DFT results

r²SCAN run on GeSi5 (Fmm2) finished: ΔEf = 0.12 eV/atom
HSE run on VRh (No. 51) (remark: doubtful: it includes the strain energy of another functional's geometry) finished: ΔEf = -0.41 eV/atom